Calculated properties

Boltzmann equation in r2SCAN+rVV10 predicts that SrIr2As2 in P3221 (temperature: 300) has a κ_l,avg (300 K, phonon BTE, r2SCAN) of 2.80 W m-1 K-1, a r2SCAN BTE phonon thermal conductivity κ_ph in the direction of poorest heat conduction at 300 K of 2.14 W m-1 K-1, a ratio of maximum to minimum directional lattice thermal conductivity at 300 K from the Boltzmann transport equation with the r2SCAN functional of 1.93, a mean relative phonon linewidth at 300 K (BTE, r2SCAN) of 1.25 % and a r2SCAN BTE coherent share of κ_lat at 300 K of 4.60 %.
Boltzmann equation in r2SCAN gives K2MgSn in P21/m (temperature: 300) a κ_l,avg (300 K, phonon BTE, r2SCAN) of 0.92 W m-1 K-1, a r2SCAN BTE phonon thermal conductivity κ_ph in the direction of poorest heat conduction at 300 K of 0.56 W m-1 K-1, a ratio of maximum to minimum directional lattice thermal conductivity at 300 K from the Boltzmann transport equation with the r2SCAN functional of 2.74, a mean relative phonon linewidth at 300 K (BTE, r2SCAN) of 4.90 % and a r2SCAN BTE coherent share of κ_lat at 300 K of 15.00 %.
Boltzmann equation in r2SCAN gives Y4N2Te3 in Pnnm (temperature: 300) a κ_l,avg (300 K, phonon BTE, r2SCAN) of 2.59 W m-1 K-1, a r2SCAN BTE phonon thermal conductivity κ_ph in the direction of poorest heat conduction at 300 K of 1.99 W m-1 K-1, a ratio of maximum to minimum directional lattice thermal conductivity at 300 K from the Boltzmann transport equation with the r2SCAN functional of 1.89, a mean relative phonon linewidth at 300 K (BTE, r2SCAN) of 2.00 % and a r2SCAN BTE coherent share of κ_lat at 300 K of 6.00 %.
Boltzmann equation in r2SCAN+rVV10 predicts that LaAsS in Pnma (temperature: 300) has a κ_l,avg (300 K, phonon BTE, r2SCAN) of 5.14 W m-1 K-1, a r2SCAN BTE phonon thermal conductivity κ_ph in the direction of poorest heat conduction at 300 K of 3.41 W m-1 K-1, a ratio of maximum to minimum directional lattice thermal conductivity at 300 K from the Boltzmann transport equation with the r2SCAN functional of 1.88, a mean relative phonon linewidth at 300 K (BTE, r2SCAN) of 0.78 % and a r2SCAN BTE coherent share of κ_lat at 300 K of 3.27 %.